Hf2CGe (R3m)
functional: DFT (r2SCAN)
volume: 15.9 Å³ per atom

La4Pd3O8 (I4/mmm), (001) in-plane biaxial strain of -0.8%
functional: DFT (r2SCAN)
density of states within about 0.4 eV of the Fermi level: 0.147 states/eV per atom
energy relative to the unstrained cell: 2.511 meV/atom
mean in-plane stress, positive in tension: -3.453 GPa

Co3Ni (Pm-3m), under 3 GPa
functional: r2SCAN+SOC
density of states within about 0.2 eV of the Fermi level: 0.777 states/eV per atom
largest spin moment on one atom: 1.920 μB
largest orbital moment on one atom, in size: 0.070 μB

Bi2OS2 (Ibam), shear strain of +3% between the [100] and [001] directions
functional: r2SCAN+D3(BJ)
lowest optical phonon at the zone centre (negative if imaginary): -42.32 cm⁻¹
mean electronic relative permittivity: 11.68
long-wavelength refractive index (mean over directions): 3.417

CsKPdH2 (R3m)
functional: DFT (PBEsol)
elastic constant C13: 7.96 GPa
elastic constant C33: 25.93 GPa
elastic constant C44: 4.83 GPa
Poisson's ratio (Hill average): 0.348
longitudinal speed of sound in a polycrystal: 2.432 km/s
transverse speed of sound in a polycrystal: 1.175 km/s

AlPt2In (Pmm2)
functional: DFT (PBEsol)
remark: without LO-TO splitting
highest zone-center phonon frequency: 314 cm⁻¹

Cd3SnTe4 (I-42m), on the lattice of Zn3SnTe4
functional: mBEEF
calculated band gap: 0.77 eV

CoB (Pnma), +1.6% biaxial strain in the (001) plane
functional: MACE-MPA-0 (machine-learned potential)
remark: without LO-TO splitting
highest zone-center phonon frequency: 634 cm⁻¹